Simulation summary

HHgOF (space group P212121), Cd substituting for Hg, 1 in 8 / r2SCAN+rVV10 / substitution energy: -2.21 eV
hexagonal Nb3MoN4 (space group P-6m2), substitutional C on the N site (C_{N}) (next to 6 Nb), 1 of 16 replaced / r2SCAN+SOC / substitution energy: 1.09 eV
V3Mo4 (space group R-3), Cr substituting for Mo (next to 2 Mo and 6 V), 1 in 16 / HSE06 / substitution energy: 1.37 eV
Sc3InN4 (space group I4/mmm), Sn substituting for In, 1 in 4 / r²SCAN (remark: doubtful) / substitution energy: 0.90 eV
orthorhombic MgAu7Al2 (space group Fmmm), substitutional Zn on the Au site (Zn_{Au}) (11-fold site), 1 of 21 replaced / r²SCAN / substitution energy: 0.33 eV
tetragonal SnGe5 (space group P-4m2), substitutional P on the Ge site (P_{Ge}) (site 3 of 6), 1 of 20 replaced / PET-OMAD-S (machine-learned potential) / substitution energy: 0.46 eV
tetragonal YTaGe (space group P4/nmm), substitutional In on the Ge site (In_{Ge}), 1 of 8 replaced / r²SCAN / substitution energy: 1.55 eV
CuSn2As3 (space group Cc), S substituting for As (site 2 of 3), 1 in 18 / r²SCAN / substitution energy: 0.24 eV
kesterite Cu2ZnGeS4 (space group I-4), Na substituting for Ge, 1 in 4 / PBEsol / substitution energy: 1.24 eV
rhombohedral Sc4Ni2ZnGa (space group R-3m), substitutional Pt on the Ni site (Pt_{Ni}), 1 of 8 replaced / PET-OMat-S (machine-learned potential) / substitution energy: -1.62 eV
Ta2Si (space group I4/mcm), Be substituting for Si, 1 in 8 / MS-B86bl (remark: doubtful: it includes the strain energy of another functional's geometry) / substitution energy: 0.52 eV
wurtzite BP, substitutional Co on the B site (Co_{B}), 1 of 24 replaced / SCAN+rVV10 (remark: doubtful: it includes the strain energy of another functional's geometry) / substitution energy: 2.80 eV
monoclinic Cu2ZnSnO4 (space group C2/m), substitutional Ga on the Zn site (Ga_{Zn}), 1 of 4 replaced / HSE06 / substitution energy: 0.45 eV
trigonal Sr3TiFe2O9 (space group P-3m1), substitutional Ni on the Fe site (Ni_{Fe}), 1 of 6 replaced / PBEsol / substitution energy: 1.86 eV
triclinic K3H2GeNO3 (space group P-1), substitutional Sb on the Ge site (Sb_{Ge}), 1 of 4 replaced / mBEEF (remark: doubtful: it includes the strain energy of another functional's geometry) / substitution energy: 2.49 eV
orthorhombic Ta3B4 (space group Immm), substitutional In on the Ta site (In_{Ta}) (7-fold site), 1 of 15 replaced / MACE-MPA-0 (machine-learned potential) / substitution energy: 4.27 eV
monoclinic In5AlP4As2 (space group Pm), substitutional Hg on the Al site (Hg_{Al}), 1 of 4 replaced / r²SCAN / substitution energy: 2.29 eV
monoclinic Ti2Nb4N3 (space group Cm), substitutional W on the Nb site (W_{Nb}) (site 3 of 3), 1 of 12 replaced / r2SCAN+SOC (remark: doubtful: it includes the strain energy of another functional's geometry) / substitution energy: 1.04 eV
rhombohedral MgSc2Au4Al (space group R-3m), substitutional Li on the Mg site (Li_{Mg}), 1 of 4 replaced / HSE06 (remark: doubtful: it includes the strain energy of another functional's geometry) / substitution energy: 0.24 eV
orthorhombic AlBNP (space group Pmc2_1), substitutional Ga on the B site (Ga_{B}), 1 of 8 replaced / HSE06 (remark: doubtful: it includes the strain energy of another functional's geometry) / substitution energy: 0.30 eV
monoclinic W2Mo7Pt3 (space group Pm), substitutional Zr on the W site (Zr_{W}) (site 2 of 2), 1 of 4 replaced / r2SCAN+SOC (remark: doubtful: it includes the strain energy of another functional's geometry) / substitution energy: -0.62 eV
tetragonal Zr2Si (space group I4/mcm), substitutional Ti on the Zr site (Ti_{Zr}), 1 of 16 replaced / rVV10 (remark: doubtful: it includes the strain energy of another functional's geometry) / substitution energy: 0.43 eV
cubic NbV2 (space group Fd-3m), substitutional Ti on the Nb site (Ti_{Nb}), 1 of 8 replaced / PBEsol / substitution energy: 0.31 eV
orthorhombic La3GaO6 (space group Cmc2_1), substitutional S on the O site (S_{O}) (site 1 of 4), 1 of 24 replaced / r2SCAN+rVV10 / substitution energy: 2.74 eV
trigonal Mg2ScPd2 (space group P-3m1), substitutional Zn on the Mg site (Zn_{Mg}), 1 of 12 replaced / PBEsol / substitution energy: 0.21 eV
orthorhombic CaSnO3 (space group Pnma), substitutional Bi on the Ca site (Bi_{Ca}), 1 of 8 replaced / LDA (remark: doubtful: it includes the strain energy of another functional's geometry) / substitution energy: 6.18 eV
orthorhombic SrPd2Ga5 (space group Immm), substitutional Na on the Sr site (Na_{Sr}), 1 of 4 replaced / HSE06 (remark: doubtful: it includes the strain energy of another functional's geometry) / substitution energy: 1.80 eV
MnFe4 (space group R-3m), Cr substituting for Mn, 1 in 7 / PET-OMat-S (machine-learned potential) / substitution energy: -0.14 eV
tetragonal Pt3CuAl2 (space group P4/mmm), substitutional Ag on the Cu site (Ag_{Cu}), 1 of 4 replaced / LDA (remark: doubtful: it includes the strain energy of another functional's geometry) / substitution energy: 0.42 eV
monoclinic In7As5Sb2 (space group Cm), substitutional S on the As site (S_{As}) (site 1 of 5), 1 of 15 replaced / MACE-MPA-0+D3(BJ) (machine-learned potential) / substitution energy: -0.40 eV
tetragonal Sn2TiO4 (space group P4_2/mbc), substitutional Te on the Ti site (Te_{Ti}), 1 of 4 replaced / HSE06 (remark: doubtful: it includes the strain energy of another functional's geometry) / substitution energy: 8.05 eV
WP2 (space group Cmc21), Zr substituting for W, 1 in 12 / PBEsol / substitution energy: -0.91 eV